Calculated properties

HISS run on beta-Si3N4 in P63/m, Mg on Si's site next to Si on N's site, on the N site with 3 Si neighbours at a mean 1.73 Å, net spin 1 μB at charge +2 and 0 μB at charge +1, in a metastable form at charge +2 (remark: such values missed their lab check) finished: E_em^vert (e⁻ capture, initial q = +2) = 3.25 eV, vertical photoionisation energy for electron release from charge state +1 = 5.79 eV, vertical emission energy for radiative hole capture at charge state +1 = 0.84 eV, vertical photoionisation energy for hole release from charge state +2 = 3.37 eV
r²SCAN run on cubic BN, B_N defect, spin state with total moment 1 μB for defect charge +1 and 2 μB for defect charge 0 (remark: the spin is unsure; such energies were too low in their lab check) finished: E_em^vert (e⁻ capture, initial q = +1) = 3.11 eV, vertical photoionisation energy for electron release from charge state 0 = 4.83 eV, vertical emission energy for radiative hole capture at charge state 0 = 0.17 eV, vertical photoionisation energy for hole release from charge state +1 = 1.88 eV